Calculated properties

PBE0-D3(BJ)/SMD//B3LYP-D4 with no outer waters run on aqueous conversion of [Cd(C3H4N2)(H2O)5]²⁺ (octahedral, singlet, ligand bound by 1 ring N, protonated at ring N) to [Cd(C3H4N2)(H2O)4]²⁺ (trigonal bipyramidal, singlet, ligand bound by 1 ring N, protonated at ring N), balanced by liquid water; ligand, in any protonation state: pyrazole (remark: not checked against measurements) finished: standard Gibbs energy change at 25 °C = 5.1 kJ/mol
ωB97M-V/SMD//B3LYP-D4 with 12 explicit outer waters and a learned potential's vibrations run on aqueous conversion of [RuO(O2)(OH)2(H2O)] (trigonal bipyramidal, triplet, ligand bound by 1 O) to [RuO(O2)(OH)2(H2O)2] (octahedral, triplet, ligand bound by 1 O), balanced by liquid water; ligand, in any protonation state: peroxide (remark: not checked against measurements; unsure by about 10 kJ/mol; a ligand is largely a radical, so the oxidation state is only formal) finished: standard Gibbs energy change at 25 °C = 67.0 kJ/mol
PBE0-D3(BJ)/SMD//B3LYP-D4 with no outer waters run on aqueous conversion of [Cu(C5HF6O2)(H2O)2] (distorted tetrahedral, singlet, ligand bound by 2 carbonyl O) to [Cu(C5HF6O2)(H2O)3] (seesaw, singlet, ligand bound by 1 carbonyl O), balanced by liquid water; ligand, in any protonation state: hexafluoroacetylacetonate (remark: not checked against measurements) finished: standard Gibbs energy change at 25 °C = 21.5 kJ/mol
LC-ωPBE-D3(BJ)/SMD//B3LYP-D4 with no outer waters run on aqueous conversion of [Mn(HO2)(OH)(H2O)4] (octahedral, sextet, ligand bound by 1 O, protonated at O) to [Mn(HO2)(OH)(H2O)3] (trigonal bipyramidal, sextet, ligand bound by 1 O, protonated at O), balanced by liquid water; ligand, in any protonation state: peroxide (remark: not checked against measurements) finished: standard Gibbs energy change at 25 °C = -14.5 kJ/mol
ωB97M-V/SMD//B3LYP-D4 with no outer waters run on aqueous conversion of [Zn(H2PO2)(H2O)5]⁺ (octahedral, singlet, ligand bound by 1 O) to [Zn(H2PO2)(H2O)4]⁺ (trigonal bipyramidal, singlet, ligand bound by 1 O), balanced by liquid water; ligand, in any protonation state: hypophosphite (remark: not checked against measurements) finished: standard Gibbs energy change at 25 °C = 8.6 kJ/mol
r2SCAN-D4/SMD//B3LYP-D4 with no outer waters run on aqueous conversion of [Cu(C4H5NO4)(H2O)3] (octahedral, doublet, ligand bound by 1 amine N and 2 carboxyl O) to [Cu(C4H5NO4)(H2O)] (square planar, doublet, ligand bound by 1 amine N and 2 carboxyl O), balanced by liquid water; ligand, in any protonation state: iminodiacetate (remark: not checked against measurements) finished: standard Gibbs energy change at 25 °C = 0.8 kJ/mol
ωB97M-V/SMD//B3LYP-D4 with no outer waters run on aqueous conversion of [Pb(C6H4O2)(H2O)2] (distorted seesaw, singlet, ligand bound by 2 phenolic O) to [Pb(C6H4O2)] (bent, singlet, ligand bound by 2 phenolic O), balanced by liquid water; ligand, in any protonation state: catecholate (remark: not checked against measurements) finished: standard Gibbs energy change at 25 °C = -0.7 kJ/mol
ωB97M-V/SMD//B3LYP-D4 with 12 explicit outer waters and a learned potential's vibrations run on the aqueous conversion of [Zn(HO2)2(H2O)3] (trigonal bipyramidal, singlet, ligand bound by 2 O, protonated at O ×2) to [Zn(HO2)(H2O2)(OH)(H2O)3] (octahedral, singlet, ligand bound by 1 O and 1 OH, protonated at O ×2 and coordinated O), balanced by liquid water; ligand, in any protonation state: peroxide (remark: not checked against measurements; unsure by about 10 kJ/mol) finished: standard Gibbs energy change at 25 °C = 15.0 kJ/mol